Task: estimate the PBEsol on HSE06 geometries result for the Cu_i–Sn_Si pair in α-quartz SiO2 (charge 0, spin 1/2, about C1 symmetry, nucleus: O with 1 Si at 1.59 Å and 1 Sn at 1.97 Å, 1.97 Å from the atom with the most spin) (remark: this charge is never the stable one).
Answer: isotropic part of the ¹⁷O hyperfine tensor -103 MHz, uniaxial hyperfine constant b of the oxygen-17 nucleus (A∥ = a + 2b) -22.5 MHz, ¹⁷O nuclear quadrupole coupling e²Qq/h -4.18 MHz and Voronoi atomic spin population ρ 0.143 electrons

Task: estimate the hybrid DFT (HSE06) result for the Si_Hf–Sc_Hf pair in o-HfO2 (Pca21, orthorhombic) (charge -2, spin 1/2, about C1 symmetry, nucleus: O with 1 Si at 1.69 Å, 1 Sc at 2.13 Å and 1 Hf at 2.17 Å, 1.69 Å from the atom with the most spin) (remark: the electron may be partly the host's own).
Answer: isotropic part of the ¹⁷O hyperfine tensor -47.4 MHz, uniaxial hyperfine constant b of the oxygen-17 nucleus (A∥ = a + 2b) -8.72 MHz, Voronoi atomic spin population ρ 0.053 electrons, spin-up minus spin-down s occupation in the atom's PAW sphere 0.005 electrons and local p-channel spin population (PAW-sphere projection) 0.037 electrons

Q: What does r2SCAN on HSE06 geometries give for the Y_Zr–N_O pair in HfZrO4 (Pc, monoclinic) (polar orthorhombic phase, Hf and Zr in alternate (001) planes, charge +3, spin 1/2, on the O site with 1 Hf and 2 Zr at a mean 2.11 Å, about C1 symmetry, nucleus: O with 2 Hf at 2.06 to 2.36 Å and 2 Zr at 2.16 to 2.22 Å, 3.5 Å from the atom with the most spin) (remark: in a test radical the isotropic part was over 25% off the all-electron value)?
A: The isotropic part of the ¹⁷O hyperfine tensor is -3.52 MHz and the uniaxial hyperfine constant b of the oxygen-17 nucleus (A∥ = a + 2b) is -1.75 MHz.

Q: What does PBEsol on HSE06 geometries give for an Y_Zr center in monoclinic ZrO2 (P21/c, monoclinic) (charge 0, spin 1/2, about C1 symmetry, nucleus: O with 3 Zr at 2.06 to 2.18 Å, 2.68 Å from the atom with the most spin) (remark: a lower, rearranged state exists)?
A: The isotropic part of the ¹⁷O hyperfine tensor is -6.68 MHz, the uniaxial hyperfine constant b of the oxygen-17 nucleus (A∥ = a + 2b) is -13.8 MHz and the Voronoi atomic spin population ρ is 0.090 electrons.

Q: What does DD-PBE0 on HSE06 geometries give for the S_O–Fe_Ga pair in monoclinic Ga2O3 (charge +2, spin 5/2, on the O site with 3 Ga at a mean 1.91 Å and the Ga site with 6 O at a mean 2.00 Å, about C1 symmetry, nucleus: O with 3 Ga at 1.88 to 2.13 Å and 1 Fe at 2.02 Å, 2.02 Å from the atom with the most spin)?
A: The isotropic part of the ¹⁷O hyperfine tensor is -10.9 MHz, the uniaxial hyperfine constant b of the oxygen-17 nucleus (A∥ = a + 2b) is -3.06 MHz, the ¹⁷O nuclear quadrupole coupling e²Qq/h is -2.78 MHz and the Voronoi atomic spin population ρ is 0.097 electrons.

Task: estimate the hybrid DFT (HSE06) result for the V_O–Ti_Hf pair in hafnon (HfSiO4) (charge +1, spin 1/2, about Cs symmetry, nucleus: O with 1 Si at 1.62 Å, 1 Ti at 2.07 Å and 1 Hf at 2.29 Å, 2.07 Å from the atom with the most spin, mean of 2 alike).
Answer: isotropic part of the ¹⁷O hyperfine tensor 5.18 MHz, uniaxial hyperfine constant b of the oxygen-17 nucleus (A∥ = a + 2b) -0.61 MHz, Voronoi atomic spin population ρ 0.003 electrons, spin-up minus spin-down s occupation in the atom's PAW sphere -0.001 electrons and local p-channel spin population (PAW-sphere projection) -0.004 electrons

Task: estimate the DD-PBE0 on HSE06 geometries result for the V_O–Ga_Al pair in sapphire (Al2O3) (charge +1, spin 1/2, about C1 symmetry, nucleus: O with 4 Al at 1.88 to 1.96 Å, 3.13 Å from the atom with the most spin) (remark: this charge is never the stable one).
Answer: isotropic part of the ¹⁷O hyperfine tensor -19.5 MHz, uniaxial hyperfine constant b of the oxygen-17 nucleus (A∥ = a + 2b) -4.42 MHz, ¹⁷O nuclear quadrupole coupling e²Qq/h 2.70 MHz and Voronoi atomic spin population ρ 0.035 electrons

Task: estimate the PBEsol on HSE06 geometries result for a Mo_Ge center in rutile GeO2 (charge 0, spin 1, about D2h symmetry, nucleus: O with 2 Ge at 1.87 Å and 1 Mo at 1.97 Å, 1.97 Å from the atom with the most spin, mean of 2 alike).
Answer: isotropic part of the ¹⁷O hyperfine tensor 4.37 MHz, uniaxial hyperfine constant b of the oxygen-17 nucleus (A∥ = a + 2b) 1.43 MHz, ¹⁷O nuclear quadrupole coupling e²Qq/h 4.68 MHz and Voronoi atomic spin population ρ 0.022 electrons

Task: estimate the hybrid DFT (HSE06) result for the Na_Mg–B_Mg pair in rock-salt MgO (charge -1, spin 1/2, about Cs symmetry, nucleus: O with 5 Mg at 1.96 to 2.05 Å, 2.76 Å from the atom with the most spin).
Answer: isotropic part of the ¹⁷O hyperfine tensor -39.6 MHz, uniaxial hyperfine constant b of the oxygen-17 nucleus (A∥ = a + 2b) -4.01 MHz, ¹⁷O nuclear quadrupole coupling e²Qq/h 1.56 MHz, asymmetry parameter η 0.11, Voronoi atomic spin population ρ 0.037 electrons and spin-up minus spin-down s occupation in the atom's PAW sphere 0.004 electrons

Q: What does DD-PBE0 on HSE06 geometries give for Tc on Ti's site in tetragonal SrTiO3 (I4/mcm) (charge 0, spin 3/2, about C1 symmetry, nucleus: O with 1 Tc at 1.97 Å, 1 Ti at 1.99 Å and 3 Sr at 2.65 to 2.77 Å, 1.97 Å from the atom with the most spin) (remark: some of the distortion may be the host's own)?
A: The isotropic part of the ¹⁷O hyperfine tensor is -0.39 MHz, the uniaxial hyperfine constant b of the oxygen-17 nucleus (A∥ = a + 2b) is 3.01 MHz, the ¹⁷O nuclear quadrupole coupling e²Qq/h is -2.94 MHz and the Voronoi atomic spin population ρ is 0.114 electrons.

Q: What does r2SCAN on HSE06 geometries give for a Sc_La center in hexagonal La2O3 (P-3m1, trigonal) (charge +1, spin 1/2, about Cs symmetry, nucleus: O with 4 La at 2.38 to 2.46 Å, 3.0 Å from the atom with the most spin, mean of 2 alike) (remark: in a test radical the isotropic part was over 25% off the all-electron value)?
A: The isotropic part of the ¹⁷O hyperfine tensor is -4.12 MHz and the uniaxial hyperfine constant b of the oxygen-17 nucleus (A∥ = a + 2b) is -5.35 MHz.